DFT results

With DFT-LDA, we obtain for YZrMo4 (F-43m) a density of states within about 0.4 eV of the Fermi level of 0.906 states/eV per atom.

With r2SCAN meta-GGA, we obtain for Tl$_{Cd}$ (site 3 of 4) in trigonal MgCd$_{4}$ZnTe$_{6}$ (P3m1) (1 in 12) a theoretical gap between filled and empty levels of 0.000 eV.

With MACE-MPA-0 (machine-learned potential), we obtain for orthorhombic Cs$_{2}$TaBr$_{2}$Cl$_{2}$I$_{2}$ (Fmmm) a highest zone-centre vibration of the computed cell of 276.0 cm⁻¹ and an energy of mixing from Cs2TaCl4I2 and Cs2TaBr4I2 in the I4/mmm structure of -4.017 meV/atom.

With r2SCAN meta-GGA, we obtain for Ga substituting for In (site 6 of 7) in In7P5Sb2 (Cm) (1 in 21) a theoretical gap between filled and empty levels of 0.000 eV.

With WC, we obtain for V$_{Si}$ (q = 0) in tetragonal BaAlSiF (P4/nmm) (32-atom cell, from the pure elements) (remark: doubtful) a formation energy of 1.33 eV.

With HISS, we obtain for the (010) monoclinic YScIn$_{2}$N$_{4}$ surface (P2$_{1}$/m) (6.6 Å film) a theoretical smallest direct gap of 1.633 eV.

Calculations on tetragonal U$_{2}$RhC$_{2}$ (I4/mmm) with mBEEF yield a net magnetic moment of 0.51 μB per atom.

Calculations on triclinic Mo$_{4}$Se$_{5}$Te$_{3}$ (P1) with HSE06+D3(BJ) yield a theoretical widest gap near the Fermi level of 1.137 eV and a theoretical gap between filled and empty levels of 1.137 eV.

With SevenNet-0 (machine-learned potential), we obtain for monoclinic KTlS (P2$_{1}$/m) a shear modulus (Hill average) of 4.52 GPa, a Young's modulus (Hill average) of 12.04 GPa, a Poisson's ratio (Hill average) of 0.333, a longitudinal speed of sound in a polycrystal of 2.025 km/s, a transverse speed of sound in a polycrystal of 1.013 km/s and an elastic Debye temperature of 103.8 K.

With SG4, we obtain for the (110) tetragonal NbW$_{3}$Mo$_{2}$ surface (P4/mmm) (8.9 Å film) a density of states within about 0.2 eV of the Fermi level of 0.683 states/eV per atom.

Calculations on Li$_{Ga}$ in monoclinic Ca$_{2}$Cu$_{3}$Ga$_{2}$ (C2/m) (1 in 8) with optB88-vdW yield a density of states within about 0.4 eV of the Fermi level of 0.476 states/eV per atom.

With HISS+SOC, we obtain for monoclinic ScSbSeTe$_{2}$ (C2/m) a theoretical band gap of 1.44 eV.

With r²SCAN+D3(BJ)-ATM, we obtain for a sulfur-on-phosphorus substitution (S_P) in Ru2CeP2 (I4/mmm, no. 139) (substitution level 1/10) a substitution energy of 0.92 eV.

With HSE06 hybrid DFT, we obtain for monoclinic Bi$_{2}$Fe$_{4}$SO$_{8}$ (Pm) (far pair) (remark: not the ground state; doubtful: it includes the strain energy of another functional's geometry) an interaction energy of the pair (negative for attraction) of -0.229 eV.

Calculations on monoclinic CaTl$_{2}$Br$_{4}$ (C2/m) with r²SCAN-L (remark: doubtful: it includes the strain energy of another functional's geometry) yield a formation energy of -1.62 eV per atom.

Calculations on Sn$_{Ga}$ (site 2 of 2) in monoclinic Ga$_{2}$AlB$_{2}$P$_{5}$ (Cm) (1 in 10) with r2SCAN meta-GGA yield a lattice constant a of 12.05 Å, a lattice constant b of 3.584 Å, a lattice constant c of 8.819 Å, a mean distance from the doped site to its 4 nearest neighbours of 2.480 Å and a change in volume per atom of 0.917 %.

With MS-PBEl, we obtain for Te$_{Se}$ (next to 3 Mo) in orthorhombic NbMo$_{3}$S$_{4}$Se$_{4}$ (Pmm2) (1 in 8) a density of states within about 0.4 eV of the Fermi level of 0.327 states/eV per atom.

Calculations on Ni$_{Pd}$ in tetragonal LaYPd$_{2}$ (P4/mmm) (1 in 16) with r²SCAN+rVV10 yield a density of states within about 0.4 eV of the Fermi level of 0.732 states/eV per atom.

With HISS+SOC, we obtain for the (100) monoclinic InGa$_{2}$P$_{3}$ surface (C2) (17.7 Å film) a theoretical smallest direct gap of 2.101 eV.

Calculations on monoclinic NaGeSbO$_{5}$ (C2/c) with PBE0 yield a theoretical widest gap near the Fermi level of 4.899 eV and a theoretical gap between filled and empty levels of 4.899 eV.

With r2SCAN meta-GGA, we obtain for Al5N2PSbAs (Cm) a mean distance from As to its 4 nearest neighbours of 2.404 Å and a mean distance from Sb to its 4 nearest neighbours of 2.747 Å.

Calculations on Cs$_{Ba}$ (12-fold site) in trigonal Ba$_{3}$SrNb$_{2}$O$_{9}$ (P$\bar{3}$m1) (1 in 9) with SevenNet-0+D3(BJ) (machine-learned potential) yield a substitution energy of 3.85 eV.

With GGA-PBEsol, we obtain for Nb5WMn4 (P4/mmm) (remark: without LO-TO splitting) a highest zone-center phonon frequency of 287 cm⁻¹.

Calculations on the (11-20) surface of Pt2Te (P63/mmc) (7.8 Å film) with r2SCAN meta-GGA yield a density of states within about 0.2 eV of the Fermi level of 0.502 states/eV per atom.

Calculations on the (010) surface of Sn2BiSbTe5 (Cm) (9.3 Å film) with rSCAN yield an electron affinity of 4.45 eV.

Calculations on orthorhombic CaCdOS (Pmm2) with r2SCAN meta-GGA yield a volume of 18.3 Å³ per atom.

With r2SCAN meta-GGA, we obtain for orthorhombic LaPtAuAl$_{5}$ (Imm2) a density of states within about 0.2 eV of the Fermi level of 0.279 states/eV per atom.

With GGA-PBEsol, we obtain for monoclinic Mg$_{2}$HgZnSe$_{3}$S (Cm) a volume of 24.9 Å³ per atom.

With GGA-PBEsol, we obtain for the (100) tetragonal Ni$_{3}$Ge surface (I4/mmm) (3.6 Å film) a surface energy of 2.16 J/m².

With r2SCAN meta-GGA, we obtain for V$_{Y}$ (q = 0) in trigonal Y$_{3}$PtPd$_{2}$In$_{3}$ (P31m) (27-atom cell, from the pure elements) a formation energy of 3.26 eV.

As measured, ZnTe (F-43m) has an electron affinity of 3.5 eV (300 K). Calculations on the (10-10) surface of ZnTe (P63mc) (3.7 Å film) with GGA-PBEsol yield an electron affinity of 3.48 eV.

Calculations on the (010) surface of Ba4Ag2N (P21/m) (11.5 Å film) with optB88-vdW yield a theoretical band gap of 0.00 eV.